At the r2SCAN level, BaSr$_2$Sn$_3$O$_6$ in C2 shows a length of lattice vector a of 9.906 angstrom, a unit-cell edge length b of 5.854 angstrom, a unit cell dimension c of 7.328 angstrom, a crystal density of 5.978 g/cm³, a nearest-neighbor distance averaged over all atoms of 2.185 angstrom and a β (conventional cell) of 91.48 degrees.